amorphous SiO2 surface with OH at an areal density of 4.1 nm⁻², C atom (in a molecule with no bond to the surface; bonded to O and Ru; one of 2 alike) of intact adsorbed RuCpEt(CO)2, adsorption density 0.69 nm⁻² / HSE06 ΔSCF on r²SCAN+rVV10 geometries (remark: its lab check passed, but had no case like this; one small patch, and a learned potential made the glass; the surface is metastable, as it has a lower form) / C 1s core-level binding energy (CLBE, from the surface's pre-adsorption vacuum level, aligned to one measured peak) 292.61 eV
hydroxyl-terminated α-Al2O3(0001) at a bridging OH coverage of 15.3 nm⁻², C atom (bonded to 3 H and C; one of 3 alike) of intact adsorbed InEt3, adsorption density 0.73 nm⁻² / HSE06 ΔSCF on r²SCAN+rVV10 geometries (remark: its lab check passed, but had no case like this) / C 1s core-level binding energy (CLBE, from the surface's pre-adsorption vacuum level, aligned to one measured peak) 288.91 eV
Si(100)-(2×1) with the dangling bond of every dimer atom saturated by one Cl, C atom (in CH3AlCl; bonded to 3 H and Al) of reacted AlMe2Cl (split into CH3AlCl2 (with Cl from the slab, with no bond to the surface) and CH3 (on Si)), adsorption density 0.85 nm⁻² / HSE06 ΔSCF on r²SCAN+rVV10 geometries (remark: its lab check passed, but had no case like this; other products may be lower) / C 1s core-level binding energy (CLBE, from the surface's pre-adsorption vacuum level, aligned to one measured peak) 289.11 eV
bare Ge(100), with buckled dimers (p(2×2)), C atom (bonded to H and 2 C) of intact adsorbed acetylacetone (enol), coverage 0.78 per nm² / HSE06 ΔSCF on r²SCAN+rVV10 geometries / C 1s core-level binding energy (CLBE, from the surface's pre-adsorption vacuum level, aligned to one measured peak) 288.50 eV
gaseous benzotriazole, C atom (bonded to H and 2 C; C-C 1.38 to 1.39 Å), isolated gas-phase molecule / HSE06 ΔSCF on r²SCAN+rVV10 geometries / C 1s photoelectron peak position on a vacuum-referenced binding-energy scale calibrated with one experimental line 290.80 eV / carbon 1s core-electron binding energy shift (ΔCEBE) from C bonded to 4 H in gaseous CH4 -0.04 eV
bare Cu(111), C atom (in C5O5W; bonded to O and W, and to Cu of the surface; one of 2 alike) of reacted W(CO)6 (split into C5O5W (on Cu) and CO (on Cu)), coverage 1.14 per nm² / PBEsol ΔSCF on r²SCAN+rVV10 geometries (remark: its lab check passed, but had no case like this; other products may be lower) / binding energy E_b of the carbon 1s level with respect to the Fermi energy after calibration to one experimental line 286.03 eV
clean CoSi2(111) surface with Si–Co–Si trilayer termination, C atom (bonded to 3 H and N; one of 6 alike) of intact adsorbed HfCp(NMe2)3, adsorption density 0.91 nm⁻² / RPBE ΔSCF on r²SCAN+rVV10 geometries (remark: its lab check passed, but had no case like this) / binding energy E_b of the carbon 1s level with respect to the Fermi energy after calibration to one experimental line 285.48 eV
gaseous butanol (BuOH), C atom (bonded to 3 H and C), isolated gas-phase molecule / RPBE ΔSCF on r²SCAN+rVV10 geometries / C 1s photoelectron peak position on a vacuum-referenced binding-energy scale calibrated with one experimental line 290.39 eV / carbon 1s core-electron binding energy shift (ΔCEBE) from C bonded to 4 H in gaseous CH4 -0.45 eV
pristine Ir(111), C atom (in C14H17Ru; bonded to 3 C and Ru) of reacted Ru(EtCp)2 (split into C14H17Ru (on Ir) and H (on Ir)), adsorption density 0.98 nm⁻² / PBEsol ΔSCF on r²SCAN+rVV10 geometries (remark: its lab check passed, but had no case like this; other products may be lower) / binding energy E_b of the carbon 1s level with respect to the Fermi energy after calibration to one experimental line 284.85 eV
pristine Ru(0001), C atom (in C13H17HfO; bonded to H, 2 C and Hf, and to Ru of the surface; one of 2 alike) of reacted Hf(MeCp)2Me(OMe) (split into C13H17HfO (on Ru) and CH3 (on Ru)), adsorption density 0.63 nm⁻² / r²SCAN ΔSCF on r²SCAN+rVV10 geometries (remark: its lab check passed, but had no case like this; other products may be lower) / binding energy E_b of the carbon 1s level with respect to the Fermi energy after calibration to one experimental line 284.47 eV
bare m-HfO2(-111) surface, C atom (bonded to H and 2 C, and to Hf of the surface) of intact adsorbed acetylacetone (enol), adsorption density 0.76 nm⁻² / r²SCAN ΔSCF on r²SCAN+rVV10 geometries (remark: its lab check passed, but had no case like this; at best metastable, as a reacted form is lower) / C 1s core-level binding energy (CLBE, from the surface's pre-adsorption vacuum level, aligned to one measured peak) 289.36 eV
clean (100) surface of TiN, C atom (bonded to O and Co) of intact adsorbed CoCp(CO)2, adsorption density 0.86 nm⁻² / PBEsol ΔSCF on r²SCAN+rVV10 geometries (remark: its lab check passed, but had no case like this; partly dissociated, with a bond stretched by over 18%) / binding energy E_b of the carbon 1s level with respect to the Fermi energy after calibration to one experimental line 286.13 eV
pristine Mo(110), C atom (in C6H5S; bonded to H and 2 C, and to Mo of the surface; C-C 1.43 to 1.46 Å, C-surface Mo 2.23 Å; one of 2 alike) of reacted PhSH (split into C6H5S (on Mo) and H (on Mo)), adsorption density 0.89 nm⁻² / RPBE ΔSCF on r²SCAN+rVV10 geometries (remark: its lab check passed, but had no case like this; other products may be lower) / binding energy E_b of the carbon 1s level with respect to the Fermi energy after calibration to one experimental line 284.03 eV
gaseous tris(ethylcyclopentadienyl)yttrium (Y(EtCp)3), C atom (bonded to H, 2 C and Y; C-C 1.41 Å, C-Y 2.73 Å; one of 6 alike), isolated gas-phase molecule / RPBE ΔSCF on r²SCAN+rVV10 geometries (remark: its lab check passed, but lacked some of these elements) / C 1s photoelectron peak position on a vacuum-referenced binding-energy scale calibrated with one experimental line 289.15 eV / carbon 1s core-electron binding energy shift (ΔCEBE) from C bonded to 4 H in gaseous CH4 -1.69 eV
gaseous (N,N'-diisopropylacetamidinato)copper dimer ([Cu(iPr-amd)]2), C atom (bonded to H, N and 2 C; one of 4 alike), isolated gas-phase molecule / PBEsol ΔSCF on r²SCAN+rVV10 geometries (remark: its lab check passed, but lacked some of these elements) / C 1s photoelectron peak position on a vacuum-referenced binding-energy scale calibrated with one experimental line 290.89 eV / carbon 1s core-electron binding energy shift (ΔCEBE) from C bonded to 4 H in gaseous CH4 0.05 eV
bare diamond(100), with symmetric dimers (2×1), surface C atom (bonded to 4 C; 1.7 Å below the surface's top heavy atom; one of 8 alike) / HSE06 ΔSCF on r²SCAN+rVV10 geometries / C 1s photoelectron peak position on a vacuum-referenced binding-energy scale calibrated with one experimental line 290.60 eV
clean (10-10) surface of AlN, C atom (in CH3; bonded to 3 H, and to Al of the surface) of reacted SiMe3(NMe2) (split into C4H12NSi (on Al and N) and CH3 (on Al)), adsorption density 1.08 nm⁻² / r²SCAN ΔSCF on r²SCAN+rVV10 geometries (remark: its lab check passed, but had no case like this; other products may be lower) / C 1s core-level binding energy (CLBE, from the surface's pre-adsorption vacuum level, aligned to one measured peak) 288.02 eV
NH2/NH-terminated β-Si3N4(0001) with 6.0 NH2 nm⁻² and 6.0 NH nm⁻², C atom (in C4H12NSi; bonded to 2 H, N and C; one of 2 alike) of the adsorbed product of the step N-H* + SiH2(NEt2)2 → N-SiH2(NEt2)* + HNEt2, adsorption density 0.67 nm⁻² / r²SCAN ΔSCF on r²SCAN+rVV10 geometries (remark: its lab check passed, but had no case like this; the product may have lower forms) / C 1s core-level binding energy (CLBE, from the surface's pre-adsorption vacuum level, aligned to one measured peak) 289.96 eV
pristine W(110), C atom (in CO; bonded to O, and to 3 W of the surface) of reacted Mo(CO)6 (split into C5MoO5 (on W) and CO (on W)), adsorption density 0.88 nm⁻² / r²SCAN ΔSCF on r²SCAN+rVV10 geometries (remark: its lab check passed, but had no case like this; other products may be lower) / binding energy E_b of the carbon 1s level with respect to the Fermi energy after calibration to one experimental line 285.26 eV
gaseous (ethyldimethylamine)trihydridoaluminium (AlH3(NEtMe2)), C atom (bonded to 2 H, N and C), isolated gas-phase molecule / r²SCAN ΔSCF on r²SCAN+rVV10 geometries (remark: its lab check passed, but lacked some of these elements) / C 1s photoelectron peak position on a vacuum-referenced binding-energy scale calibrated with one experimental line 292.07 eV / carbon 1s core-electron binding energy shift (ΔCEBE) from C bonded to 4 H in gaseous CH4 1.23 eV / initial-state component of the C 1s binding energy shift with respect to C coordinated by 4 H atoms in gaseous CH4 2.11 eV / final-state term of ΔBE(C 1s) vs. gas-phase CH4 (reference C bonded to 4 H) -0.88 eV
bare NiAl(110), C atom (in C3NiO3; bonded to O and Ni) of reacted Ni(CO)4 (split into C3NiO3 (on Al and Ni) and CO (on Ni)), coverage 1.08 per nm² / PBEsol ΔSCF on r²SCAN+rVV10 geometries (remark: its lab check passed, but had no case like this; other products may be lower) / binding energy E_b of the carbon 1s level with respect to the Fermi energy after calibration to one experimental line 286.18 eV
bare NiSi(010), in the setting Pnma, whose b is the shortest axis, C atom (bonded to 2 O and C, and to Si of the surface) of intact adsorbed acetic acid, coverage 0.89 per nm² / PBEsol ΔSCF on r²SCAN+rVV10 geometries (remark: its lab check passed, but had no case like this; the thin slab distorts; the surface is metastable, as it has a lower form; at best metastable, as a reacted form is lower) / binding energy E_b of the carbon 1s level with respect to the Fermi energy after calibration to one experimental line 286.92 eV
hydroxylated m-ZrO2(-111) at a bridging OH coverage of 4.5 nm⁻², C atom (in C5H7O2; bonded to 3 H and C; one of 2 alike) of reacted acetylacetone (enol) (split into C5H7O2 (on Zr) and H (on O)), adsorption density 0.75 nm⁻² / HSE06 ΔSCF on r²SCAN+rVV10 geometries (remark: its lab check passed, but had no case like this; other products may be lower) / C 1s core-level binding energy (CLBE, from the surface's pre-adsorption vacuum level, aligned to one measured peak) 289.91 eV
bare (001) surface of C54-TiSi2, C atom (bonded to 3 H and Al, and to Ti of the surface) of intact adsorbed AlMe2Cl, adsorption density 0.64 nm⁻² / RPBE ΔSCF on r²SCAN+rVV10 geometries (remark: its lab check passed, but had no case like this; the thin slab distorts; the surface is metastable, as it has a lower form; at best metastable, as a reacted form is lower) / binding energy E_b of the carbon 1s level with respect to the Fermi energy after calibration to one experimental line 284.14 eV